Calculated properties

## dissociation of adsorbed SiHN(CH3)2 into adsorbed SiN(CH3)2 and H on Ni/Si-terminated NiSi(010) (b < a < c setting)
harmonic transition-state theory on r2SCAN+rVV10//rev-vdW-DF2 results
remark: the same calculation in rev-vdW-DF2 missed its lab check on barriers
log10 kf(200 °C) in s⁻¹: 5.6
log10 kf(300 °C) in s⁻¹: 7.3
log10 kf(400 °C) in s⁻¹: 8.5
log10 of the reverse rate constant in s⁻¹ at 300 °C, per site at unit coverages: 6.4

## reaction Ir(MeCp)(cod)* → Ir(MeCp)* + cod* on Ir(211) precovered with 7.7 NH per nm², 1.82 nm² cell, cod: 1,5-cyclooctadiene
optB88-vdW//rev-vdW-DF2 results
remark: the same calculation in rev-vdW-DF2 missed its lab check on clean surfaces' barriers; DFT didn't follow the whole path
barrier height from the adsorbed reactant to the transition state: 1.46 eV
Ea,app (from the gas-phase reactant): 0.20 eV

## bare Ge(100), with buckled dimers (p(2×2)), one impact of a neutral 50 eV Ar atom, incident along the normal, aimed at a point 0.1 Å from the middle of the widest gap between the top atoms, on a line that passes 1.88 Å from Ge 1.6 Å below the top and 0.26 Å from Ge 3.0 Å below the top, slab at 0 K, depths below the host's highest atom, negative above it
r2SCAN molecular dynamics results
remark: one trajectory, not a mean
projectile depth after 0.8 fs: -2.22 angstrom
projectile depth after 5 fs: -1.57 angstrom
projectile depth after 9.2 fs: -0.92 angstrom
projectile depth after 13.4 fs: -0.27 angstrom
projectile depth after 17.7 fs: 0.38 angstrom
projectile depth after 22.1 fs: 1.02 angstrom

## clean RuAl(110) surface with an adsorbed Sb_5 cluster, lowest flat-lying form
PBEsol results
d_min(Sb-Sb) in the cluster: 3.29 angstrom
nearest-neighbour distance to surface Ru: 2.58 angstrom
qB(cluster): 0.05 e
total Hirshfeld spin moment of the cluster: 0.0 Bohr magnetons
cluster/support interaction energy with the isolated cluster kept at its adsorbed geometry (positive for attraction): 17.73 eV

## fluorinated α-Al2O3(0001), θ(F) = 10.2 nm⁻², reaction Al* + 3 F* + 3 NH3(g) → Al vacancy + Al(NH2)3(g) + 3 HF(g) at a top Al atom (originally bonded to 3 F and 3 O), in a rebuilt form of the surface, 1.37 nm² cell
r2SCAN+rVV10 results
remark: this method missed its lab check on which materials etch; the surface has many rebuilt forms, and lower ones may exist
overall reaction energy per atom removed: 7.86 eV

## Pb2ZrTiO6 (lead zirconate titanate 50/50) (space group R3m, rhombohedral), interstitial Pt atom
r2SCAN results
Q_Bader(Pt), q = +5: 1.00 e
Q_Bader(Pt), q = +4: 0.91 e
Q_Bader(Pt), q = +3: 0.85 e
Q_Bader(Pt), q = +2: 0.72 e

## the second intermediate in the aqueous cleavage of the Si-Si bond of SiF3-SiH3 (a cluster model of silicon) by NH2O⁻, 3 further explicit waters, etchant at 1 mol/L, associative path; at this point: adduct
B3LYP-D4/C-PCM results
distance between the central Si and the leaving Si: 2.396 angstrom

## third transition state in the aqueous cleavage of the B-O bond of B(OH)2-OSi(OH)3 (a cluster model of borosilicate glass) by water, 6 further explicit waters, in pure water, associative path; at this point: H transfer
ωB97M-V/SMD//B3LYP-D4 results
Wiberg bond order between the central B and the leaving O: 0.58
central B atomic charge (IAO): 0.89 e
net atomic charge of the leaving O from IAO population analysis: -0.82 e

## TaN (tantalum(III) nitride) (space group P-62m, hexagonal), ε-phase structure, in tension along [0001], other stresses relaxed
PBEsol results
remark: past the first instability in r2SCAN
true tensile stress at 35% strain: 78.5 GPa
true tensile stress at 37.5% strain: 78.0 GPa
true tensile stress at 40% strain: 76.9 GPa

## a-In-Ga-O (cation ratio In:Ga = 3:1), In atom (neighbours O at 2.11, 2.14, 2.15, 2.20, 2.24 and 2.30 Å; nearest metal Ga at 2.96 Å; 3.69 Å from the defect) at interstitial H (charge +1; as a hydroxyl; nearest metals In at 2.7 Å, In at 2.7 Å, In at 2.8 Å, In at 2.9 Å and In at 3.0 Å)
r2SCAN results
remark: not checked against measurements; a learned potential made the glass; includes a lasting rearrangement of the glass; without the cell's charged background, about 0.2 eV higher per unit of positive charge; with the core hole its sign may differ
In 1s BE shift (initial state only) vs. mean In BE of the defect-free film: -0.18 eV
initial-state In 1s core-level binding energy shift relative to the same atom in the defect-free structure: 0.18 eV

## interstitial H in amorphous In-Hf-Zn oxide (In:Hf:Zn = 3:1:2), 145-atom sample no. 1
HSE06 (relaxed in HSE06) + transition-state theory with r2SCAN prefactors results
remark: a learned potential made the glass; the activation energy is too high, to judge by measurements on In-Ga-Zn oxides
trap-limited defect diffusivity at 100 °C as log10(D in cm²/s), EF at the CBM, trapping in charge state -1: -17.2
trap-limited defect diffusivity at 200 °C as log10(D in cm²/s), EF at the CBM, trapping in charge state -1: -14.0
trap-limited defect diffusivity at 300 °C as log10(D in cm²/s), EF at the CBM, trapping in charge state -1: -11.9
trap-limited defect diffusivity at 400 °C as log10(D in cm²/s), EF at the CBM, trapping in charge state -1: -10.4

## Ta(NMe2)5 adsorbed on hydroxylated wurtzite ZnO(10-10), with 3.0 terminal OH, 3.0 bridging OH and 3.0 H2O per nm², coverage 0.75 per nm², intact
HSE06-D3//r2SCAN+rVV10 results
remark: not checked against measurements; the gap nearly closes, so it's sensitive to the cell and method; at best metastable, as a reacted form is lower in r2SCAN+rVV10
adsorption energy (negative if bound): -0.96 eV

## Si-H scission in SiH2(CH3)-H, a cluster model of hydrogen-rich SiC or SiCO, by OH⁻ in water, 3 further explicit waters, etchant at 1 mol/L, associative path
DLPNO-CCSD(T)/CBS//B3LYP-D4 plus ωB97M-V/SMD solvation results
remark: this method missed its lab check
G_rel of the product complex (25 °C, reference: infinitely separated reactants): -75.6 kJ/mol

## Mo(110), with half a layer of O in threefold hollows (2×1), band of the scissor of NH2 bonded to Mo and N (one mode per cell) at the reacting site after the step N2H4 → NHNH2* + H* (N2H4 dissociates at a bond to H), 1.1 nm² cell
rev-vdW-DF2 results
remark: such values missed their lab check in r2SCAN+rVV10; the product may have lower forms
band position (harmonic approximation): 1558 cm⁻¹

## TiBr4(ads) → TiBr3(ads) + Br(ads) on Al-terminated Al3Ti(110), CH3-precovered at 7.1 nm⁻², 1.4 nm² cell
optB88-vdW//rev-vdW-DF2 results
remark: the same calculation in rev-vdW-DF2 missed its lab check on clean surfaces' barriers; an adsorbed state may be short-lived; the layer has a lower arrangement that the search missed; the search may have missed a lower arrangement of the layer; the layer is metastable; getting through the layer probably has a higher barrier
barrier height from the adsorbed reactant to the transition state: 1.44 eV

## HfZrO4 (hafnium zirconate) (space group Pc, monoclinic), substitutional N on the O site paired with substitutional W on the Hf site, polar orthorhombic phase, Hf and Zr in alternate (001) planes, charge -1, spin 1, on the O site with 2 Hf and 2 Zr at a mean 2.19 Å, about C1 symmetry, nucleus: Zr with 6 O at 2.11 to 2.33 Å and 1 N at 2.18 Å, 3.35 Å from the atom with the most spin
HSE06 results
local spin population from Voronoi analysis: 0.013 electrons
s contribution to the site's PAW-sphere spin magnetisation: 0.003 electrons
integrated d spin density inside the atomic PAW sphere: 0.009 electrons

## B on Si's site with added H near the interface of pseudomorphic Si0.75Ge0.25 on Si(001), 7.5 Å into the Si from interface 1
HSE06 results
remark: one site in one model
total spin moment in charge state 0: 0.00 Bohr magnetons

## B-diniobium pentoxide (space group C2/c, monoclinic), substitutional In on the Nb site
DD-RSH-CAM results
classical electron capture barrier ΔEb (initial charge -1): 0.12 eV
emission peak energy for radiative electron capture in charge state -1: 0.94 eV

## perovskite SrTiO3 with 2 Pb for Sr in 8 formula units, one quasi-random cell, stress-free, space group Pm, pseudocubic axes a ≤ b ≤ c, single domain at 0 K and fixed strain
LDA results
remark: the same calculation in r2SCAN+rVV10 missed its lab check; a very soft mode makes the permittivity uncertain along one axis; the cell is polar, so this may be a frozen ferroelectric's response; omits the quantum motion that keeps real SrTiO3 non-polar
lowest eigenvalue of ε(0): 129
intermediate principal value of the static permittivity tensor: 258
largest principal zero-frequency dielectric constant: 840

## CaF2 (space group Fm-3m), Na on Ca's site next to O on F's site, charge +2, Cs symmetry
RPBE at r2SCAN's lattice results
remark: the structure may be metastable in r2SCAN; the structure changed as it relaxed
length of the shortest O–F bond at the defect center in a supercell of 72 lattice sites with single-k-point sampling: 1.438 angstrom
⟨d(Na–F)⟩ (defect Na, 4 neighbors, 72-site cell, 1 k-point): 2.145 angstrom

## a-In-Zn-O (cation ratio In:Zn = 5:1), O atom (bonded to 2 In and 1 Zn at 1.85 to 2.04 Å), defect-free, quenched sample 4
r2SCAN with semicore states results
remark: such values missed their lab check; a learned potential made the glass
oxygen-17 quadrupolar coupling C_Q: 5.06 MHz

## VN (vanadium(III) nitride) (space group P-6m2, hexagonal), vacancy-mediated Bi diffusion, on V's site, paired with a vacancy of V, rich limits set by the pure elements or spontaneous vacancies, ignoring other compounds
PBEsol on r2SCAN geometries results
remark: the same calculation in r2SCAN missed its lab check; a structure wasn't relaxed in its final electronic state; diffusion in real samples may be far faster
diffusion activation energy at the equilibrium vacancy concentration under V-rich conditions: 6.86 eV
diffusion activation energy at the equilibrium vacancy concentration under N-rich conditions: 4.10 eV

## MgO (magnesium monoxide) (space group Fm-3m, cubic), substitutional B on the Mg site paired with substitutional Ti on the Mg site, charge 0, spin 3/2, about C1 symmetry, nucleus: O with 1 B at 1.54 Å and 5 Mg at 2.08 to 2.37 Å, 3.49 Å from the atom with the most spin
DD-PBE0 on HSE06 geometries results
remark: a state with opposed spins is lower; the ground state is unsure
isotropic ¹⁷O HFCC: -20.9 MHz
anisotropic part b of the ¹⁷O hyperfine interaction (A∥ = a_iso + 2b): -2.06 MHz
eQV_zz/h at the ¹⁷O nucleus: -4.30 MHz
local spin population from Voronoi analysis: 0.045 electrons

## gold (111) surface, bare before adsorption, with 4.6 × 10¹⁴ Cl atoms/cm² adsorbed, reaction HCl(g) → Cl(surface) + 1/2 H2(g), 0.87 nm² cell
RPBE//r2SCAN+rVV10 results
remark: r2SCAN+rVV10 missed its lab check
average reaction energy from zero to this coverage: 0.39 eV